DFT results

| compound | space group | case | method | remark | result | experiment |
|---|---|---|---|---|---|---|
| ordered YIn₀.₅Ga₀.₅O₃ | P6̄m2 | - | DFT-PBEsol | - | theoretical direct band gap 2.614 eV | - |
| 21R-silicon carbide | - | - | r2SCAN+rVV10 | doubtful: it includes the strain energy of another functional's geometry | heat of formation -0.36 eV per atom | SiC (phase not stated): formation enthalpy = -65.3 kJ/mol (298 K) |
| ordered Mg₀.₅Cd₀.₅Cu₂SiSe₄ | Pm | -1% biaxial strain parallel to (001) | DFT-PBE | - | harmonic mean of the directional hole effective masses 0.367 m_e | - |
| intermetallic Li₃Zn₂Bi₂ | C2/m | - | DFT-PBEsol | - | heat of formation -0.30 eV per atom | - |